Calculated properties

non-crystalline In-Ga oxide of metal composition In:Ga = 1:2, O atom (bonded to 3 Ga; 2.94 Å from the defect) at an O vacancy holding one H (charge +1; as H on metal; the missing O was bonded to 2 In and 1 Ga; nearest metals Ga at 1.9 Å, In at 2.2 Å, In at 2.4 Å, Ga at 3.0 Å and Ga at 3.4 Å); HSE06 on r2SCAN geometries (remark: such values missed their lab check; a learned potential made the glass); quadrupole coupling C_Q of ¹⁷O 6.44 MHz
the aqueous half-reaction [FeCl2(H2O)4]⁺ + e⁻ ⇌ [FeCl2(H2O)4]; ωB97M-V/SMD//B3LYP-D4 with no outer waters and a literature proton hydration energy (remark: this method missed its lab check; the method's mean absolute error on like measurements is 0.49 V); standard reduction potential vs SHE 1.22 V
gas-phase reaction Ta(N(CH3)2)5 → TaH(N(CH3)2)4 + CH3NCH2; PBE0-D3(BJ); magnitude of the transition state's imaginary frequency 163 cm-1; C-H distance in the transition state (breaking bond) 2.058 Å; Ta-N distance in the transition state (breaking bond) 2.52 Å; Ta-H distance in the transition state (forming bond) 1.836 Å
non-polar orthorhombic (Pbcn) HfO2 with Sb on 18.8% of the cation sites and compensating vacancies on 4.69% of the O sites, stress-free, one quasi-random Hf26Sb6O61 cell; r²SCAN (remark: not checked against measurements); shortest edge of the pseudocubic cell 4.978 Å; middle edge of the pseudocubic cell 5.243 Å; longest edge of the pseudocubic cell 5.689 Å
gaseous MgHEt, name: ethylhydridomagnesium; ωB97M-V//ωB97X-D3(BJ); C 2p share of the orbital emptied by vertical ionization 62 %; H 1s share of the orbital emptied by vertical ionization 29 %; share of the orbital emptied by vertical ionization that lies outside the free atoms' occupied shells 4 %; root-mean-square radius of the orbital emptied by vertical ionization 1.9 Å
beta-Ga2O3 (010) (clean surface), C atom (in C2H5S; bonded to 3 H and C) of reacted EtSH (split into C2H5S (on Ga) and H (on O)), adsorbed at a surface density of 0.73 × 10¹⁴ per cm²; r2SCAN on r2SCAN+rVV10 geometries (remark: the surface is metastable, as it has a lower form; other products may be lower); Bader charge of C (ground state) -0.01 e; Bader charge of C (with the core hole, counting its charge) -1.08 e; adsorbate's gain of Bader electrons with the core hole (which overstates the charge transfer) 0.17
hexagonal BN, chromium interstitial (Cr_i); r2SCAN+rVV10 with HSE06 band edges (remark: a lower state may be missing; an unsure finite-size correction); zero phonon line (electron capture at charge +2) 4.08 eV; relaxation energy (electron capture at charge +2) 0.82 eV; mean phonon energy (electron capture at charge +2) 86 meV; classical barrier to nonradiative capture (electron capture at charge +2) 3.22 eV; emission width at 300 K (electron capture at charge +2) 0.65 eV
gas-phase reaction SiH3N(C(CH3)(NCH(CH3)2))(CH(CH3)2) → CH3CH(CH3)NC(CH3)NC(CH3)CH3 + SiH4; transition-state theory on ωB97M-V//PBE0-D3(BJ) with Lindemann falloff (remark: this method missed its lab check on main-group rates); log10 of the rate constant in s⁻¹ (300 °C, in 100 Pa of N2) -8.5
titanium substituted on the hafnium site at the 180° domain wall on (100) in ferroelectric Pca2_1 Hf0.5Zr0.5O2, with the tetragonal pattern reversed and the polar layers in register, cations ordered in planes that alternate along c, charge 0, defect at (0, 0, 0) of the non-polar parent's cell, one defect per 51 Å² of wall; r2SCAN+rVV10 (remark: not checked against measurements; the wall slides freely from some places; the wall is held partway through a step, so it depends on the defects' spacing); binding energy to the wall (positive if they attract) 0.118 eV
substitutional Y on the Hf site with a paired O vacancy at the 180° domain boundary on the (010) plane in polar Pca2₁ HfO2, DW with no tetragonal-mode reversal or polar-layer shift, charge state +1, complex at (0, 0, 0) and (0.25, -0.25, -0.25) of the nonpolar parent, 3-coordinate O site, 53 Å² of DW per complex; PBEsol on r2SCAN+rVV10 geometries (remark: not checked against measurements; uncorrected for its images' field, which can attract the wall; the defect changes its form as the wall passes); size of its energy difference between the two domains 0.099 eV
gas-phase ion-pair formation e⁻ + SbCl2(OEt) → SbCl(OEt)⁺ + Cl⁻ + e⁻; B2GP-PLYP-D3(BJ)//ωB97X-D3(BJ) (remark: not checked against measurements); thermochemical threshold energy at 0 K 7.45 eV
the gas-phase dissociative electron attachment e⁻ + GaCl3(py) → GaCl2(py) + Cl⁻, py: pyridine; B2GP-PLYP-D3(BJ)//ωB97X-D3(BJ) (remark: not checked against measurements); thermochemical threshold energy at 0 K 1.00 eV
gaseous IrCl2, name: iridium dichloride; CCSD(T)//ωB97X-D3(BJ) (remark: not checked against measurements); vertical ionization energy 10.00 eV; adiabatic ionization energy 9.98 eV; vertical electron affinity 2.95 eV; adiabatic electron affinity 3.06 eV; anion vertical detachment energy 3.18 eV
InGaZnO4 (amorphous, low density, 5.24 g/cm³), O atom (bonded to 1 In, 1 Ga and 1 Zn; 2.75 Å from the defect) at an O vacancy (charge +2; the missing O was bonded to 1 Ga and 2 Zn; nearest metals Zn at 1.9 Å, Zn at 2.0 Å, Ga at 2.2 Å, Zn at 3.3 Å and Ga at 3.5 Å); HSE06 on r2SCAN geometries (remark: such values missed their lab check; a learned potential made the glass); quadrupole coupling C_Q of ¹⁷O 6.16 MHz
a 3-atom Rh cluster on bare rutile TiO2(110), lowest flat-lying form; r2SCAN+rVV10 (remark: depends on the slab's thickness); shortest Rh-Rh distance within the cluster 2.45 Å; shortest distance to a surface O atom 2.05 Å; net Bader charge on the cluster 0.59 e; net Hirshfeld spin moment on the cluster 2.8 μB; adhesion energy against the free cluster frozen in this shape (positive if bound) 4.90 eV
dissociation of adsorbed CH3NCH into adsorbed CH3NC and H on Rh(111); RPBE//rev-vdW-DF2; activation barrier from the adsorbed reactant 0.70 eV